## Bi4GeS7 [P-3m1]
HSE06+D3 results
formation enthalpy: -0.35 eV atom⁻¹

## Er3Zn4Si4 [P-3m1]
r²SCAN results
formation enthalpy: -0.54 eV atom⁻¹

## BiSb3O6 [P4332]
r2SCAN+rVV10 results
formation enthalpy: -1.42 eV atom⁻¹

## SnWO4 [Pnna]
LDA results
formation enthalpy: -2.19 eV atom⁻¹
experimental value: SnWO4 (phase not stated): formation enthalpy -1163 kJ/mol (298 K)

## CsPt2GaSe6 [P2/m]
r2SCAN+rVV10 results
formation enthalpy: -0.67 eV atom⁻¹

## BaCaLuSn2Se [Pmmn]
r2SCAN+rVV10 results
formation enthalpy: -1.23 eV atom⁻¹

## Fe9Co17Al6 [Fm-3m]
r²SCAN results
formation enthalpy: -0.34 eV atom⁻¹

## Nd8O9Se3 [P21/m]
r²SCAN results
formation enthalpy: -3.34 eV atom⁻¹